When TiPt2SSe5 in P3m1 is calculated with r2SCAN+SOC, the N(E) within ~0.2 eV of EF is 0.137 states/eV per atom.
We ran BEEF-vdW on CaSn2Te3 in P-3m1 (-2% biaxial strain in the (0001) plane) and found that its cell volume per atom is 33.6 Å^3/atom.
We ran r²SCAN on Ca2BiNbO6 in C2/m (-1% uniaxial strain along [010]) and found that its conduction-band effective mass is 0.50 m₀.
We ran r²SCAN on CoPt₂Ni₃GeSi₅ in Pmm2 and found that its crystal density is 9.129 g cm⁻³, its mean nearest-neighbour (NN) spacing is 2.310 Å, its a-axis length is 3.235 Å, its lattice parameter b is 3.264 Å, its length of lattice vector c is 14.44 Å and its average nearest-neighbor distance at the 12-coordinate Pt site is 2.727 Å.
When Sr₂FeO₃Cl in P4/nmm (constrained to the Ca₂FeO₃Cl lattice) is calculated with rev-vdW-DF2, the magnetization M is 0.59 μ_B/atom.
We ran AM05 on orthorhombic perovskite BaTiO₃ and found that its conduction-band effective mass is 0.71 m₀. Measurements on BaTiO3 (P4mm) find an electron mass of 6.5 m_e (n-type).
When Li₂PbGeS₃Se in Cm is calculated with GGA-PBEsol, the conduction-band effective mass is 0.36 m₀.
We ran MACE-MPA-0 (machine-learned potential) on CuGe4Se3Te2 in I4mm and found that its formation energy is -0.11 eV per atom.